thallium nickelate (TlNiO<sub>3</sub>) in Pnma, (001) surface, 10.4 Å film | DFT (PBEsol) | density of states within about 0.2 eV of the Fermi level: 0.322 states/eV per atom | spin polarisation near the Fermi level: -17.38 % | largest spin moment on one atom: 0.526 μB